Calculated properties

crystal  symmetry  functional  modulus of rigidity (G) [GPa]  Young's modulus [GPa]
hexagonal CsCdAs  P6_3/mmc, no. 194  r2SCAN+rVV10  19  47